First-principles data

monoclinic ordered HfS0.5Te1.5 in C2/m by rev-vdW-DF2 => theoretical band gap 0.0 eV
orthorhombic FeCo5Al6 (010) in Cmmm, thickness t = 6.0 Å by DFT-LDA => magnetization M 0.2 μ_B/atom
MgV2O2F8, neutral vanadium vacancy in a sheet, supercell of 26 atoms by HSE03 (remark: doubtful) => ionization energy 10.0 eV
monoclinic ordered CsRbAgP0.5As0.5 in Pm by HLE16 => hole conductivity effective mass (directional harmonic mean) 3.025 m_0